MgO (Fm-3m), Co on Mg's site by DD-RSH-CAM → distance from the Co atom to its nearest neighbour, O (charge -1) 2.22 Å, displacement of the Co atom from the lattice site (charge -1) 0.00 Å